Computed values

When interstitial H in amorphous In-Ga-Sn oxide (In:Ga:Sn = 4:1:1) is calculated with hybrid DFT (HSE06) (remark: a learned potential made the glass; not checked against measurements; the RPA puts such levels lower in energy; some of its traps are shallow in r2SCAN, and may ionise in a larger cell), the inter-sample standard deviation of the +1/-1 thermodynamic charge transition level, between the lowest-energy sites of each charge state is 0.24 eV.
When the gas-phase dissociation GaCl2(OiPr) → GaCl(OiPr) + Cl is calculated with CCSD(T)//ωB97X-D3(BJ) (remark: not checked against measurements), the bond dissociation energy at 0 K is 4.27 eV.
We ran r²SCAN-D4//ωB97X-D3(BJ) on dissociative electron ionisation of an isolated Cr(CO)₄(PH₃) molecule into Cr(CO)₃(PH₃)⁺, neutral CO and 2 outgoing electrons (remark: not checked against measurements; a ground state's spin is unsure) and found that its thermodynamic threshold energy at 0 K is 8.85 eV.
When an O atom (neighbours Ga at 1.85 Å (which has 4 O), Ga at 1.89 Å (4 O), Zn at 2.03 Å (4 O); 2.53 Å from the defect) at an O vacancy (charge +2; the missing O was bonded to 1 In, 1 Ga and 1 Zn; nearest metals Zn at 2.4 Å, In at 2.5 Å, Ga at 2.7 Å, Zn at 3.0 Å and In at 3.2 Å) in low-density a-InGaZnO₄ (ρ = 5.53 g/cm³) is calculated with r²SCAN with a full core hole (remark: such values missed their lab check; a learned potential made the glass), the E_onset(with defect) − E_onset(without defect) for the same atom's O K-edge absorption is 0.11 eV and the O K-edge XAS centroid shift vs. the same atom in the defect-free structure is -0.23 eV.
When the reaction O-Si(SiCl3)Cl2* + Me2NNH2 → O-Si(SiCl3)Cl(NHNMe2)* + HCl (co-reactant's ligand exchange; following O-H* + Si2Cl6 → O-Si(SiCl3)Cl2* + HCl; the grafted Si is bonded to one O of the surface; SiCl3 = trichlorosilyl) on α-cristobalite SiO₂(101) surface with 4.9 single silanol groups/nm² (cell area 1.63 nm²) is calculated with HSE06-D3(BJ)//r²SCAN+rVV10, the computed pre-reaction bandgap of the thin slab with surface states included is 6.80 eV, the position of the slab's highest filled level on the vacuum scale prior to the reaction step is -8.32 eV, the slab LUMO energy relative to vacuum before the reaction step is -1.52 eV, the computed thin-slab E_g including surface states after reaction and desorption of any gaseous byproduct is 5.71 eV, the E_HOMO − E_vac of the slab after the reaction step with any gaseous product removed is -6.96 eV and the slab LUMO energy relative to vacuum after the reaction step (any gaseous product removed) is -1.25 eV.
When Ti-for-Ta substitution in amorphous Ir₄₅Ta₅₅ (averaged over sites) is calculated with DFT (r2SCAN) (remark: this method missed its lab check; a learned potential made the glass; only 2 sites gave a value; sites were chosen for an easy hop of the host's atom), the activation energy offset from tantalum self-diffusion by vacancy hopping (migration energy difference minus vacancy binding energy) is -0.19 eV.
When the reaction InCH3(g) + H* → InH(CH3)* (insertion in a surface bond) at a surface Al atom on H-covered (0001) surface of AlN (3/4 ML H, 1.00 nm² supercell) is calculated with ωB97M-V//r²SCAN+rVV10 (remark: not checked against measurements; other bonds change too), the overall reaction energy, from the separated reactants to the product is -2.62 eV.
When H₃O⁺-mediated hydrolysis of the Ge–O bond of Ge(OH)₃-OH in water (1 M etchant, 3 more waters treated explicitly, associative channel) is calculated with r²SCAN-D4/SMD//B3LYP-D4 (remark: this method missed its lab check; probably too high, as the hydronium must stay beside the bond), the Gibbs free energy barrier at 25 °C (largest rise from the reactants or any preceding minimum) is 37.0 kJ mol⁻¹ and the log10(k_Eyring/s⁻¹) per bond at 25 °C with 1 mol/L etchant is 6.3.
When an O vacancy near the interface of orthorhombic Hf0.5Zr0.5O2(100) on amorphous SiO2 (0.3 Å into the orthorhombic Hf0.5Zr0.5O2 from interface 2) is calculated with DFT (r2SCAN) (remark: one site in one model; shallow levels aren't counted; the defect moves or rebonds away from this site; a charge that is stable in HSE06 wasn't tried in r2SCAN), the favored charge state at E_F = E_V of orthorhombic Hf₀.₅Zr₀.₅O₂ is 2 e and the stable charge state with the Fermi level at the CBM of orthorhombic Hf₀.₅Zr₀.₅O₂ is 0.00 e.
When Sr substituting for Hf in monoclinic HfO₂ (charge -1, spin 1/2, about C1 symmetry, nucleus: Hf with 7 O at 2.02 to 2.43 Å, 2.02 Å from the atom with the most spin) is calculated with r²SCAN on HSE06 geometries (remark: this charge is never the stable one; the isotropic part lacks core polarization), the ¹⁷⁷Hf isotropic hyperfine parameter a_iso is -21.4 MHz and the ¹⁷⁷Hf anisotropic hyperfine parameter b (A∥ = a + 2b) is -0.81 MHz.
We ran r²SCAN+rVV10//rev-vdW-DF2 on loss of one H atom from adsorbed SiHBr₂ to the surface, forming SiBr₂* and H*, on Si-terminated Mo₅Si₃(110) (remark: not checked against measurements) and found that its ΔE of reaction with adsorbates at infinite separation is -0.14 eV.
When N on O's site in ZrSiO4 in I41/amd (net spin 1 μB at charge +4 and 2 μB at charge +3) is calculated with hybrid DFT (HSE06) (remark: it has rearranged away from the named sites; the same atoms are lower as another defect; one charge is never the lowest (negative U); one vibration describes it poorly; such barriers missed their lab check, and real ones can be far lower), the classical hole-capture energy barrier from the crossing of the configuration-coordinate curves, initial charge +3 is 0.74 eV.